Computed values

Calculations on TaZn2Ga in P4/mmm, No. 123 with r2SCAN yield an interband imaginary permittivity ε″ at 0.5 eV of 14, an interband imaginary permittivity ε″ at 0.75 eV of 13, an interband imaginary permittivity ε″ at 1 eV of 10, an interband imaginary permittivity ε″ at 1.25 eV of 10, an interband imaginary permittivity ε″ at 1.5 eV of 12 and an interband imaginary permittivity ε″ at 2 eV of 14.
Calculations on Au3InSb2 in I4/mmm, No. 139 with r2SCAN yield an interband imaginary permittivity ε″ at 0.5 eV of 93, an interband imaginary permittivity ε″ at 0.75 eV of 59, an interband imaginary permittivity ε″ at 1 eV of 40, an interband imaginary permittivity ε″ at 1.25 eV of 34, an interband imaginary permittivity ε″ at 1.5 eV of 34 and an interband imaginary permittivity ε″ at 2 eV of 28.
Calculations on Hf2Cu2Zn in P4/mbm with r2SCAN yield an interband imaginary permittivity ε″ at 3 eV of 13 and an interband imaginary permittivity ε″ at 5 eV of 9.0.
Calculations on Mg2CuSn in P21/m, No. 11 with r2SCAN yield an interband imaginary permittivity ε″ at 3 eV of 17 and an interband imaginary permittivity ε″ at 5 eV of 3.8.